Simulation summary

* tetragonal AgRbH3 (I4/mmm, #139): HSE06 hybrid DFT θD from the mean sound velocity 201.3 K